Simulation summary

Q: What does scalar-relativistic PBE0 give for an isolated system of one neutral helium atom and one neutral gallium atom (vs. E_cm, classical scattering on the repulsive part of V(r), lowest state found) (remark: not checked against measurements)?
A: The diffusion cross-section Q⁽¹⁾ at E = 100 eV is 1.31 Å², the diffusion cross-section Q⁽¹⁾ at E = 300 eV is 0.610 Å², the diffusion cross-section Q⁽¹⁾ at E = 1000 eV is 0.234 Å² and the diffusion cross-section Q⁽¹⁾ at E = 3000 eV is 0.0851 Å².

Q: What does scalar-relativistic Hartree-Fock give for an isolated system of one neutral silicon atom and one neutral hafnium atom (vs. E_cm, classical scattering on the repulsive part of V(r), lowest state found) (remark: not checked against measurements)?
A: The diffusion cross-section Q⁽¹⁾ at E = 100 eV is 4.01 Å², the diffusion cross-section Q⁽¹⁾ at E = 300 eV is 2.42 Å², the diffusion cross-section Q⁽¹⁾ at E = 1000 eV is 1.23 Å² and the diffusion cross-section Q⁽¹⁾ at E = 3000 eV is 0.625 Å².

Q: What does scalar-relativistic CCSD(T) give for an isolated system of one neutral palladium atom and one neutral barium atom (vs. E_cm, classical scattering on the repulsive part of V(r), lowest state found) (remark: not checked against measurements; less sure, as one determinant describes the pair poorly)?
A: The diffusion cross-section Q⁽¹⁾ at E = 1000 eV is 2.04 Å².

Q: What does scalar-relativistic CCSD(T) give for an isolated system of one neutral oxygen atom and one neutral cadmium atom (vs. E_cm, classical scattering on the repulsive part of V(r), lowest state found) (remark: not checked against measurements)?
A: The diffusion cross-section Q⁽¹⁾ at E = 100 eV is 2.87 Å², the diffusion cross-section Q⁽¹⁾ at E = 300 eV is 1.69 Å², the diffusion cross-section Q⁽¹⁾ at E = 1000 eV is 0.857 Å² and the diffusion cross-section Q⁽¹⁾ at E = 3000 eV is 0.392 Å².

Task: estimate the scalar-relativistic CCSD(T) result for an isolated system of one neutral silicon atom and one neutral technetium atom (vs. E_cm, classical scattering on the repulsive part of V(r), lowest state found) (remark: not checked against measurements).
Answer: diffusion cross-section Q⁽¹⁾ at E = 100 eV 3.69 Å², diffusion cross-section Q⁽¹⁾ at E = 300 eV 2.25 Å², diffusion cross-section Q⁽¹⁾ at E = 1000 eV 1.11 Å² and diffusion cross-section Q⁽¹⁾ at E = 3000 eV 0.532 Å²

Task: estimate the scalar-relativistic r2SCAN result for an isolated system of one neutral arsenic atom and one neutral bismuth atom (vs. E_cm, classical scattering on the repulsive part of V(r), lowest state found) (remark: not checked against measurements).
Answer: diffusion cross-section Q⁽¹⁾ at E = 100 eV 5.14 Å², diffusion cross-section Q⁽¹⁾ at E = 300 eV 3.32 Å², diffusion cross-section Q⁽¹⁾ at E = 1000 eV 1.90 Å² and diffusion cross-section Q⁽¹⁾ at E = 3000 eV 1.04 Å²

Task: estimate the scalar-relativistic PBE0 result for an isolated system of one neutral calcium atom and one neutral nickel atom (vs. E_cm, classical scattering on the repulsive part of V(r), lowest state found) (remark: not checked against measurements).
Answer: diffusion cross-section Q⁽¹⁾ at E = 100 eV 3.00 Å², diffusion cross-section Q⁽¹⁾ at E = 300 eV 1.83 Å², diffusion cross-section Q⁽¹⁾ at E = 1000 eV 0.997 Å² and diffusion cross-section Q⁽¹⁾ at E = 3000 eV 0.494 Å²

Task: estimate the scalar-relativistic ωB97M-V result for an isolated system of one neutral argon atom and one neutral tin atom (vs. E_cm, classical scattering on the repulsive part of V(r), lowest state found) (remark: not checked against measurements).
Answer: diffusion cross-section Q⁽¹⁾ at E = 100 eV 4.59 Å², diffusion cross-section Q⁽¹⁾ at E = 300 eV 2.67 Å², diffusion cross-section Q⁽¹⁾ at E = 1000 eV 1.38 Å² and diffusion cross-section Q⁽¹⁾ at E = 3000 eV 0.674 Å²

Q: What does scalar-relativistic CCSD(T) give for an isolated system of one neutral scandium atom and one neutral lutetium atom (vs. E_cm, classical scattering on the repulsive part of V(r), lowest state found) (remark: not checked against measurements)?
A: The diffusion cross-section Q⁽¹⁾ at E = 100 eV is 4.15 Å², the diffusion cross-section Q⁽¹⁾ at E = 300 eV is 2.58 Å² and the diffusion cross-section Q⁽¹⁾ at E = 1000 eV is 1.42 Å².

Task: estimate the scalar-relativistic MP2 result for an isolated pair of neutral S and Tc atoms (lowest electronic state found, classical scattering by the repulsive part of the potential, by centre-of-mass energy) (remark: not checked against measurements).
Answer: diffusion cross-section Q⁽¹⁾ at E = 100 eV 3.71 Å², diffusion cross-section Q⁽¹⁾ at E = 300 eV 2.34 Å², diffusion cross-section Q⁽¹⁾ at E = 1000 eV 1.19 Å² and diffusion cross-section Q⁽¹⁾ at E = 3000 eV 0.575 Å²

Q: What does scalar-relativistic LDA give for an isolated system of one neutral sodium atom and one neutral indium atom (vs. E_cm, classical scattering on the repulsive part of V(r), lowest state found) (remark: not checked against measurements)?
A: The diffusion cross-section Q⁽¹⁾ at E = 100 eV is 3.55 Å², the diffusion cross-section Q⁽¹⁾ at E = 300 eV is 2.13 Å², the diffusion cross-section Q⁽¹⁾ at E = 1000 eV is 1.04 Å² and the diffusion cross-section Q⁽¹⁾ at E = 3000 eV is 0.494 Å².

Q: What does scalar-relativistic LDA give for an isolated system of one neutral titanium atom and one neutral zinc atom (vs. E_cm, classical scattering on the repulsive part of V(r), lowest state found) (remark: not checked against measurements)?
A: The diffusion cross-section Q⁽¹⁾ at E = 100 eV is 3.39 Å², the diffusion cross-section Q⁽¹⁾ at E = 300 eV is 2.02 Å², the diffusion cross-section Q⁽¹⁾ at E = 1000 eV is 1.05 Å² and the diffusion cross-section Q⁽¹⁾ at E = 3000 eV is 0.542 Å².